DFT results

Compound & Space group & System & Method & Remark & Core-level O 1s binding-energy shift (relative to the mean over O's sites in the perfect crystal) [eV] & Initial-state part of the O 1s shift (relative to the mean over O's sites in the perfect crystal) [eV] & Final-state (screening) part of the O 1s shift (relative to the mean over O's sites in the perfect crystal) [eV] \\
\hline
InGaZnO4 & P2/m & Al on Ga's site next to interstitial O, Ga and Zn ordered in rows, charge -2, atom: O with 1 Ga at 1.87 Å, 3 Zn at 1.98 to 2.15 Å and 1 O at 2.42 Å, part of the defect & r2SCAN ΔSCF & such values missed their lab check & -2.16 & -2.12 & -0.04 \\